r²SCAN gives MgZnCdSe2Te (P1) a B_0 of 50 GPa.